DFT results

Compound; System; Theory; Remark; Infrared intensity (per cell, field normal to the surface) [km/mol]
Q³ α-cristobalite SiO2(101) surface (4.9 SiOH nm⁻²); "band of the bend of OH bonded to Si (mixed with the Si-O stretch of OH bonded to Si; motion of the slab's own bonds; 2 modes per cell) at the reacting site before the step O-H* + HfCp2Me2 → O-Hf(C5H5)2Me* + CH4, slab model with a cell area of 1.6 nm²"; PBEsol; not checked against measurements; 30